monoclinic Hf<sub>4</sub>Cr<sub>2</sub>In<sub>5</sub> (space group P2/m) by DFT-r2SCAN -> ⟨q<sub>Bader</sub>⟩(Hf) 1.04 e, ⟨q<sub>Bader</sub>⟩(Cr) -0.71 e, ⟨q<sub>Bader</sub>⟩(In) -0.55 e
Ti6NiP2 (space group P-62m) by DFT-r2SCAN -> ⟨q<sub>Bader</sub>⟩(Ti) 1.06 e, ⟨q<sub>Bader</sub>⟩(Ni) -2.27 e, ⟨q<sub>Bader</sub>⟩(P) -2.05 e
tetragonal NbAg<sub>4</sub>Zn<sub>5</sub> (space group P4/mmm) by DFT-r2SCAN -> ⟨q<sub>Bader</sub>⟩(Nb) 0.58 e, ⟨q<sub>Bader</sub>⟩(Ag) -0.27 e, ⟨q<sub>Bader</sub>⟩(Zn) 0.10 e
tetragonal Rb<sub>2</sub>TlBiO<sub>4</sub> (space group I-4) by DFT-r2SCAN -> ⟨q<sub>Bader</sub>⟩(Rb) 0.84 e, ⟨q<sub>Bader</sub>⟩(Tl) 1.37 e, ⟨q<sub>Bader</sub>⟩(Bi) 1.80 e, ⟨q<sub>Bader</sub>⟩(O) -1.21 e
monoclinic K<sub>2</sub>PuI<sub>4</sub>Br<sub>2</sub> (space group C2/m) by r2SCAN+U -> ⟨q<sub>Bader</sub>⟩(K) 0.88 e, ⟨q<sub>Bader</sub>⟩(Pu) 1.94 e, ⟨q<sub>Bader</sub>⟩(I) -0.60 e, ⟨q<sub>Bader</sub>⟩(Br) -0.65 e
monoclinic CsAlThTe<sub>4</sub> (space group P2<sub>1</sub>/m) by r2SCAN+rVV10 -> ⟨q<sub>Bader</sub>⟩(Cs) 0.80 e, ⟨q<sub>Bader</sub>⟩(Al) 2.01 e, ⟨q<sub>Bader</sub>⟩(Th) 2.06 e, ⟨q<sub>Bader</sub>⟩(Te) -1.22 e
orthorhombic WMo<sub>5</sub> (space group Cmmm) by DFT-r2SCAN -> ⟨q<sub>Bader</sub>⟩(W) -0.14 e, ⟨q<sub>Bader</sub>⟩(Mo) 0.03 e
Hf4NiN2 (space group Cmcm) by DFT-r2SCAN -> ⟨q<sub>Bader</sub>⟩(Hf) 1.52 e, ⟨q<sub>Bader</sub>⟩(Ni) -2.09 e, ⟨q<sub>Bader</sub>⟩(N) -2.00 e
orthorhombic Sr<sub>3</sub>LaNi<sub>2</sub>O<sub>8</sub> (space group Amm2) by r2SCAN+U -> ⟨q<sub>Bader</sub>⟩(Sr) 1.59 e, ⟨q<sub>Bader</sub>⟩(La) 2.11 e, ⟨q<sub>Bader</sub>⟩(Ni) 1.47 e, ⟨q<sub>Bader</sub>⟩(O) -1.23 e
Fe3O(TeO3)3Cl (space group P21/c) by r2SCAN+U -> ⟨q<sub>Bader</sub>⟩(Fe) 1.97 e, ⟨q<sub>Bader</sub>⟩(Te) 2.40 e, ⟨q<sub>Bader</sub>⟩(Cl) -0.67 e, ⟨q<sub>Bader</sub>⟩(O) -1.24 e
La2Ti3O9 (space group P63/m) by DFT-r2SCAN -> ⟨q<sub>Bader</sub>⟩(La) 2.24 e, ⟨q<sub>Bader</sub>⟩(Ti) 2.23 e, ⟨q<sub>Bader</sub>⟩(O) -1.24 e
monoclinic CoIr (space group C2/m) by DFT-r2SCAN -> ⟨q<sub>Bader</sub>⟩(Co) 0.43 e, ⟨q<sub>Bader</sub>⟩(Ir) -0.43 e